TiNb3O6 in R-3, no. 148 by hybrid DFT (HSE06) → formation energy from the elements -2.69 eV atom⁻¹
LiPd2As in Fm-3m, (110) surface by DFT-PBEsol → work function Φ 4.16 eV
ZrI2 in P63/mmc, no. 194, temperature: 600, bands: hse06, carriers: holes, doping: 19 by perturbation theory (r2SCAN) → ε_∞ (AMSET input) 11.5
MgTiMoO6 in P3, no. 143 by HSE06, on the structure from r2SCANh, of the electrons alone, at long wavelengths → HSE06 refractive index 2.117, HSE06 birefringence 0.435